DFT results

formula	symmetry	method	heat of formation [eV per atom]
grumiplucite (HgBi2S4)	-	r2SCAN+rVV10	-0.40
AlGaZn	No. 12	DFT-r2SCAN	0.06
Y8CoAl3	P63mc	DFT-r2SCAN	-0.30
Na3N	No. 221	r2SCAN+rVV10	0.19
CaZnFeAs2O10	No. 2	r2SCAN+U	-1.65
Cr3GaMn2Se8	No. 166	DFT-r2SCAN	-0.84
Ga3Fe2	No. 164	DFT-r2SCAN	-0.10
W8Mn	I4/mmm	DFT-r2SCAN	0.08